| crystal | space group | functional | volume per atom [Å3/atom] |
|---|---|---|---|
| MoNbTaP₃ | Amm2, #38 | DFT (PBEsol) | 15.0 |